Computed values

PBEsol on HSE06 geometries predicts that the Na–vacancy complex (NaMg–VMg) in periclase (MgO) (charge state +1, spin S = 2, roughly C2v local symmetry) has a summed spin population Σρ(Mg) of -0.04 electrons, a summed spin population Σρ(Na) of 0.00 electrons and a summed spin population Σρ(O) of 4.04 electrons.